In3Al2GaSe4Te2, sheet, +3% uniaxial strain along a shortest lattice vector by PBE0@PBE => EA 3.5 eV
orthorhombic RbNaLi₂O₂ (space group Pmn2₁, no. 31) by r2SCAN => conduction-band effective mass 0.49 m₀